First-principles data

GaN (gallium mononitride), Hg atom occupying a Ga lattice site, charge 0, spin 1/2, about Cs symmetry, nucleus: Ga with 4 N at 1.92 to 1.96 Å, 5.18 Å from the atom with the most spin, mean of 2 alike
functional: PBEsol on HSE06 geometries
CQ(⁶⁹Ga): -7.01 MHz
N↑ − N↓ in the atom's Voronoi cell: 0.004 electrons